Simulation summary

rhombohedral Hg1 S4 Te2 Zn5 (R3) by MS0 (remark: doubtful: it includes the strain energy of another functional's geometry) → heat of formation -0.55 eV per atom
tetragonal Ba1 Ge1 Mg1 (P4/nmm) by DFT (PBEsol) → heat of formation -0.58 eV per atom
tetragonal scheelite lutetium niobate by WC → heat of formation -3.37 eV per atom
hexagonal Ga1 O2 Pd1 (P6<sub>3</sub>/mmc) by SevenNet-l3i5 (machine-learned potential) → heat of formation -1.20 eV per atom
rhombohedral ordered Mg<sub>0.4</sub>Hg<sub>0.6</sub>S<sub>0.2</sub>Te<sub>0.8</sub> (R3m) by r2SCAN meta-GGA → heat of formation -0.52 eV per atom
orthorhombic As1 Ga2 In2 N3 (Pmm2) by PET-OMat-S (machine-learned potential) → heat of formation -0.06 eV per atom
Hg3Zn3SeS3Te2 (Cm) by r2SCAN meta-GGA → heat of formation -0.46 eV per atom
trigonal Hf1 S2 Se4 Sn2 (P3m1) by r2SCAN+D3(BJ) → heat of formation -0.88 eV per atom
orthorhombic In2 La1 Rh1 (Cmcm) by DFT (PBEsol) → heat of formation -0.67 eV per atom
orthorhombic Ga2 La1 Pd1 Si1 (Imm2) by optB88-vdW → heat of formation -0.67 eV per atom
tetragonal Hf3 Pd1 (P4/mmm) by optPBE-vdW → heat of formation -0.37 eV per atom
cubic Al1 Ga1 Ni1 Pd1 (F-43m) by optB88-vdW → heat of formation -0.54 eV per atom
YCu2Ga3 (P6/mmm) by MS2 (remark: doubtful: it includes the strain energy of another functional's geometry) → heat of formation -0.46 eV per atom
orthorhombic ordered TiGe<sub>0.5</sub>Si<sub>0.5</sub> (Amm2) by DFT-LDA (remark: doubtful: it includes the strain energy of another functional's geometry) → heat of formation -0.44 eV per atom
cubic Cu1 Ir1 Mg1 Sc1 (F-43m) by BEEF-vdW → heat of formation -0.51 eV per atom
Hf2ZrCN2 (P3m1) by SevenNet-l3i5 (machine-learned potential) → heat of formation -1.56 eV per atom
hexagonal C1 Nb1 Zr1 (P-62m) by DFT (PBEsol) → heat of formation -0.15 eV per atom
trigonal Br1 Cs3 F2 (P-3m1) by DFT-LDA (remark: doubtful: it includes the strain energy of another functional's geometry) → heat of formation -2.52 eV per atom
trigonal Ag2 Mg1 Pd3 (P-3m1) by WC (remark: doubtful: it includes the strain energy of another functional's geometry) → heat of formation -0.31 eV per atom
hexagonal C2 Cu1 V4 Zn1 (P-6m2) by SOGGA11 → heat of formation -0.44 eV per atom
tetragonal Li2 Mg1 Pb1 Se4 (I-4) by HSE06 hybrid DFT → heat of formation -0.95 eV per atom
VMnSe2 (P-4m2) by MS-B86bl (remark: doubtful: it includes the strain energy of another functional's geometry) → heat of formation -0.53 eV per atom
tetragonal Ag3 P1 Y1 (P4mm) by PET-OMat-S (machine-learned potential) → heat of formation -0.40 eV per atom
monoclinic Cs2 Pb2 S2 Se2 Sr1 (C2/m) by DFT-LDA → heat of formation -1.15 eV per atom